Calculated properties

formula & space group & system & functional & lowest optical phonon at the zone centre (negative if imaginary) [cm⁻¹] \\
\hline
La2Co4Ge3As & Amm2 & - & DFT (r2SCAN) & 95.33 \\
cubic magnesium silicide & - & (110)-plane biaxial strain: +3%, cell clamped out of plane & PET-OMAD-S (machine-learned potential) & 228.7 \\